Formula; Space group; Functional; Result
AuAsAt; P-1; r2SCAN+rVV10; "theoretical direct band gap 0.84 eV; theoretical band gap including spin-orbit coupling 0.39 eV; theoretical minimum direct band gap with spin-orbit coupling 0.71 eV"
PbZr3O4F6; Fm-3m; hybrid DFT (HSE06); "theoretical direct band gap 4.88 eV; theoretical band gap including spin-orbit coupling 3.83 eV; theoretical minimum direct band gap with spin-orbit coupling 4.44 eV"
LiIn2Br3; Pnma; r2SCAN+rVV10; theoretical direct band gap 2.52 eV
C6H6AgN3O4; P21/c; hybrid DFT (HSE06); "theoretical direct band gap 4.88 eV; theoretical band gap including spin-orbit coupling 4.85 eV"